Simulation summary

Formula, Space group, Functional, Result
K3Ca2SbO6, C2/m, r²SCAN, "electron DOS effective mass 0.46 m₀; CB effective density of states at room temperature 7.7e+18 cm^-3; energy offset of the second conduction band from the first 2.81 eV; effective mass of a hole (m*_h) 4.5 m₀; m*_DOS,h 10 m₀; 300 K effective density of valence-band states N_V 8.3e+20 cm^-3"
Y₂CuScTe₅, Cmc2₁, r²SCAN+rVV10, "electron DOS effective mass 0.44 m₀; CB effective density of states at room temperature 7.4e+18 cm^-3; energy offset of the second conduction band from the first 0.56 eV; effective mass of a hole (m*_h) 0.43 m₀; m*_DOS,h 0.56 m₀; 300 K effective density of valence-band states N_V 1e+19 cm^-3"
Ca₂AlTaO₆, P2₁/c, r²SCAN, "electron DOS effective mass 2.1 m₀; CB effective density of states at room temperature 7.6e+19 cm^-3; energy offset of the second conduction band from the first 0.01 eV; effective mass of a hole (m*_h) 4.0 m₀; m*_DOS,h 11 m₀; 300 K effective density of valence-band states N_V 8.7e+20 cm^-3"
TlAl(CO₃)₂, R3̄, r²SCAN, "electron DOS effective mass 3.1 m₀; CB effective density of states at room temperature 1.4e+20 cm^-3; energy offset of the second conduction band from the first 1.36 eV; effective mass of a hole (m*_h) 2.1 m₀; m*_DOS,h 6.2 m₀; 300 K effective density of valence-band states N_V 3.9e+20 cm^-3"
Sr3AcFe2O8, Amm2, r²SCAN+U, "electron DOS effective mass 7.5 m₀; CB effective density of states at room temperature 5.2e+20 cm^-3; energy of the next same-spin conduction band above the lowest conduction band 0.02 eV; effective mass of a hole (m*_h) 1.1 m₀; m*_DOS,h 4.3 m₀; 300 K effective density of valence-band states N_V 2.2e+20 cm^-3"
HgIn₂UI₆, P1, r²SCAN+U, "electron DOS effective mass 13 m₀; CB effective density of states at room temperature 1.2e+21 cm^-3; energy of the next same-spin conduction band above the lowest conduction band 0.25 eV; effective mass of a hole (m*_h) 1.6 m₀; m*_DOS,h 2.6 m₀; 300 K effective density of valence-band states N_V 1e+20 cm^-3"
NaFe₂Mo₂O₈(OH)·H₂O, Cm, r²SCAN+U, "electron DOS effective mass 9.2 m₀; CB effective density of states at room temperature 7.1e+20 cm^-3; energy of the next same-spin conduction band above the lowest conduction band 0.06 eV; effective mass of a hole (m*_h) 19 m₀; m*_DOS,h 20 m₀; 300 K effective density of valence-band states N_V 2.3e+21 cm^-3"
NaCeO₂, I4₁/amd, r²SCAN+U, "electron DOS effective mass 0.47 m₀; CB effective density of states at room temperature 8.2e+18 cm^-3; energy of the next same-spin conduction band above the lowest conduction band 0.55 eV; m*_DOS,h 49 m₀; 300 K effective density of valence-band states N_V 8.6e+21 cm^-3; energy separation to the next valence band of the same spin 2.95 eV"
Sr3MnFeO7, I4mm, r²SCAN+U, "electron DOS effective mass 1.5 m₀; CB effective density of states at room temperature 4.6e+19 cm^-3; energy of the next same-spin conduction band above the lowest conduction band 0.14 eV; energy of the opposite-spin conduction band minimum above the CBM 0.22 eV; effective mass of a hole (m*_h) 0.51 m₀; m*_DOS,h 1.4 m₀"
InCrMo2O8, P-3m1, r²SCAN+U, "electron DOS effective mass 2.8 m₀; CB effective density of states at room temperature 1.2e+20 cm^-3; energy of the next same-spin conduction band above the lowest conduction band 0.00 eV; effective mass of a hole (m*_h) 5.6 m₀; m*_DOS,h 5.3 m₀; 300 K effective density of valence-band states N_V 3e+20 cm^-3"
Ba₂MgS₃, Pnma, r²SCAN+rVV10, "electron DOS effective mass 0.50 m₀; CB effective density of states at room temperature 9e+18 cm^-3; energy offset of the second conduction band from the first 0.21 eV; effective mass of a hole (m*_h) 1.4 m₀; m*_DOS,h 1.7 m₀; 300 K effective density of valence-band states N_V 5.4e+19 cm^-3"
Pb₃Bi₂O₈, C2/m, r²SCAN, "electron DOS effective mass 1.1 m₀; CB effective density of states at room temperature 2.8e+19 cm^-3; energy offset of the second conduction band from the first 0.84 eV; effective mass of a hole (m*_h) 2.4 m₀; m*_DOS,h 5.3 m₀; 300 K effective density of valence-band states N_V 3.1e+20 cm^-3"
C₃₂H₃₀N₁₀O₄S₂, P1̄, r²SCAN+rVV10, "electron DOS effective mass 7.2 m₀; CB effective density of states at room temperature 4.8e+20 cm^-3; energy offset of the second conduction band from the first 0.44 eV; effective mass of a hole (m*_h) 28 m₀; m*_DOS,h 13 m₀; 300 K effective density of valence-band states N_V 1.2e+21 cm^-3"
Ba₃ReO₅Cl₂, Cmcm, r²SCAN, "electron DOS effective mass 8.2 m₀; CB effective density of states at room temperature 5.9e+20 cm^-3; energy of the next same-spin conduction band above the lowest conduction band 0.00 eV; effective mass of a hole (m*_h) 29 m₀; m*_DOS,h 14 m₀; 300 K effective density of valence-band states N_V 1.3e+21 cm^-3"
MnN, P-1, r²SCAN, "electron DOS effective mass 1.7 m₀; CB effective density of states at room temperature 5.7e+19 cm^-3; energy of the next same-spin conduction band above the lowest conduction band 0.15 eV; effective mass of a hole (m*_h) 1.3 m₀; m*_DOS,h 3.5 m₀; 300 K effective density of valence-band states N_V 1.6e+20 cm^-3"
AcAl(PO4)2, C2/m, r²SCAN, "electron DOS effective mass 0.57 m₀; CB effective density of states at room temperature 1.1e+19 cm^-3; energy offset of the second conduction band from the first 1.08 eV; effective mass of a hole (m*_h) 2.2 m₀; m*_DOS,h 4.6 m₀; 300 K effective density of valence-band states N_V 2.5e+20 cm^-3"
Na₃CaB₅O₁₀, P1̄, r²SCAN, "electron DOS effective mass 0.57 m₀; CB effective density of states at room temperature 1.1e+19 cm^-3; energy offset of the second conduction band from the first 1.37 eV; effective mass of a hole (m*_h) 14 m₀; m*_DOS,h 8.9 m₀; 300 K effective density of valence-band states N_V 6.7e+20 cm^-3"
C₈H₂₂N₈NiO₁₀, P1̄, r²SCAN+rVV10, "electron DOS effective mass 10 m₀; CB effective density of states at room temperature 8.1e+20 cm^-3; energy of the next same-spin conduction band above the lowest conduction band 0.08 eV; energy of the opposite-spin conduction band minimum above the CBM 0.76 eV; m*_DOS,h 19 m₀; 300 K effective density of valence-band states N_V 2.1e+21 cm^-3"
C13H20O5, P21, r²SCAN+rVV10, "electron DOS effective mass 21 m₀; CB effective density of states at room temperature 2.5e+21 cm^-3; energy offset of the second conduction band from the first 0.00 eV; effective mass of a hole (m*_h) 24 m₀; m*_DOS,h 12 m₀; 300 K effective density of valence-band states N_V 1.1e+21 cm^-3"
Ba₃In₂Sb₄, Pnnm, r²SCAN+rVV10, "electron DOS effective mass 0.11 m₀; CB effective density of states at room temperature 9.2e+17 cm^-3; energy offset of the second conduction band from the first 0.12 eV; effective mass of a hole (m*_h) 0.33 m₀; m*_DOS,h 0.56 m₀; 300 K effective density of valence-band states N_V 1.1e+19 cm^-3"
C₁₁H₁₁N₃S₂, P1̄, r²SCAN+rVV10, "electron DOS effective mass 3.3 m₀; CB effective density of states at room temperature 1.5e+20 cm^-3; energy offset of the second conduction band from the first 0.07 eV; effective mass of a hole (m*_h) 13 m₀; m*_DOS,h 10 m₀; 300 K effective density of valence-band states N_V 8.4e+20 cm^-3"
wurtzite BP, -, r²SCAN, "electron DOS effective mass 0.56 m₀; CB effective density of states at room temperature 1.1e+19 cm^-3; effective mass of a hole (m*_h) 0.42 m₀; m*_DOS,h 0.67 m₀; 300 K effective density of valence-band states N_V 1.4e+19 cm^-3; energy separation between the two highest valence bands 0.00 eV"
ordered Sr₀.₇₅Ca₀.₂₅SnO₃, Pm, r²SCAN, "electron DOS effective mass 0.38 m₀; CB effective density of states at room temperature 5.9e+18 cm^-3; energy offset of the second conduction band from the first 2.70 eV; effective mass of a hole (m*_h) 2.6 m₀; m*_DOS,h 3.5 m₀; 300 K effective density of valence-band states N_V 1.6e+20 cm^-3"
Na₂PbBr₄, Cmmm, r²SCAN+rVV10, "electron DOS effective mass 1.3 m₀; CB effective density of states at room temperature 3.6e+19 cm^-3; energy offset of the second conduction band from the first 0.53 eV; effective mass of a hole (m*_h) 1.7 m₀; m*_DOS,h 2.8 m₀; 300 K effective density of valence-band states N_V 1.2e+20 cm^-3"
RbPdRhF₆, Imma, r²SCAN, "electron DOS effective mass 7.2 m₀; CB effective density of states at room temperature 4.9e+20 cm^-3; energy of the next same-spin conduction band above the lowest conduction band 0.15 eV; effective mass of a hole (m*_h) 7.6 m₀; m*_DOS,h 9.1 m₀; 300 K effective density of valence-band states N_V 6.9e+20 cm^-3"
CaMg₂Ga₂N₄, Cm, r²SCAN, "electron DOS effective mass 0.22 m₀; CB effective density of states at room temperature 2.7e+18 cm^-3; energy offset of the second conduction band from the first 1.99 eV; effective mass of a hole (m*_h) 2.2 m₀; m*_DOS,h 6.3 m₀; 300 K effective density of valence-band states N_V 4e+20 cm^-3"
Sr₂FeN₂, P1̄, r²SCAN, "electron DOS effective mass 3.4 m₀; CB effective density of states at room temperature 1.6e+20 cm^-3; energy of the next same-spin conduction band above the lowest conduction band 0.71 eV; energy of the opposite-spin conduction band minimum above the CBM 0.62 eV; effective mass of a hole (m*_h) 3.9 m₀; m*_DOS,h 4.5 m₀"
Cs₂KLuF₆, I4/m, r²SCAN, electron DOS effective mass 0.47 m₀; CB effective density of states at room temperature 8.2e+18 cm^-3; energy offset of the second conduction band from the first 1.11 eV; energy separation between the two highest valence bands 0.00 eV
K2NaNpF6, P21/c, r²SCAN, "electron DOS effective mass 0.38 m₀; CB effective density of states at room temperature 5.9e+18 cm^-3; energy of the next same-spin conduction band above the lowest conduction band 0.14 eV; energy of the opposite-spin conduction band minimum above the CBM 0.16 eV; m*_DOS,h 28 m₀; 300 K effective density of valence-band states N_V 3.7e+21 cm^-3"
K₅AuSb₂, R3̄m, r²SCAN+rVV10, "electron DOS effective mass 1.8 m₀; CB effective density of states at room temperature 6e+19 cm^-3; energy offset of the second conduction band from the first 0.93 eV; effective mass of a hole (m*_h) 2.5 m₀; m*_DOS,h 6.6 m₀; 300 K effective density of valence-band states N_V 4.3e+20 cm^-3"
CsRhF₆, R3̄, r²SCAN, "electron DOS effective mass 17 m₀; CB effective density of states at room temperature 1.8e+21 cm^-3; energy of the next same-spin conduction band above the lowest conduction band 0.00 eV; effective mass of a hole (m*_h) 29 m₀; m*_DOS,h 19 m₀; 300 K effective density of valence-band states N_V 2.1e+21 cm^-3"
C₁₂H₂₂Si₂, P2₁/c, r²SCAN+rVV10, "electron DOS effective mass 7.8 m₀; CB effective density of states at room temperature 5.5e+20 cm^-3; energy offset of the second conduction band from the first 0.00 eV; effective mass of a hole (m*_h) 5.1 m₀; m*_DOS,h 4.3 m₀; 300 K effective density of valence-band states N_V 2.2e+20 cm^-3"